DFT results

compound, symmetry, case, method, remark, result
monoclinic HfO2, P21/c, "Au on Hf's site, net spin 1 μB at charge -4 and 0 μB at charge -5", HISS, it has rearranged away from the named sites; one charge is never the lowest (negative U); an unsure charge correction; the host also self-traps holes; such values missed their lab check, vertical emission energy if radiative (hole capture at charge -5) 3.68 eV; vertical photoionization energy (hole release from charge -4) 6.47 eV
alpha-quartz SiO2, "P3_221, no. 154", "silicon-site scandium, N↑ − N↓ equivalent to 2 μB at q = +1 and 1 μB at q = 0, higher-lying local minimum at q = +1", HSE, the same atoms are lower as another defect; such energies were too low in their lab check, vertical emission energy if radiative (electron capture at charge +1) 6.24 eV; vertical photoionization energy (hole release from charge +1) 1.58 eV